Task: estimate the BEEF-vdW result for Al11Ti5 (P4mm).
Answer: D(E) averaged from about 0.4 eV below to about 0.4 eV above EF 0.488 states/eV per atom